DFT results

- O8PtS2 (#12): r2SCAN+rVV10 median energy of the optical transitions 6.783 eV
- CuGaO2 (Pna21): r2SCAN median energy of the optical transitions 4.425 eV
- ordered Cd0.25Zn0.75O (#166), +2% equibiaxial strain in (0001): AK13 median energy of the optical transitions 7.705 eV
- chalcopyrite AgAlSe2 (#122), [110] axis strained uniaxially by +1.6%: PBEsol median energy of the optical transitions 4.898 eV, energy relative to the unstrained cell 1.036 meV/atom, uniaxial stress, positive in tension 0.869 GPa
- MgO (#156): PBEsol median energy of the optical transitions 8.913 eV
- cubic double perovskite AlO6Sr2Ta, +1.5% equibiaxial strain in (110): PBEsol median energy of the optical transitions 8.517 eV, energy relative to the unstrained cell 5.744 meV/atom, mean in-plane stress, positive in tension 5.355 GPa
- Al3BNP3 (#8), -1% equibiaxial strain in (010): PBEsol median energy of the optical transitions 4.590 eV, energy relative to the unstrained cell 2.529 meV/atom, mean in-plane stress, positive in tension -2.521 GPa
- Al4As3B2N2P (#1), at 15 GPa: TASK median energy of the optical transitions 6.267 eV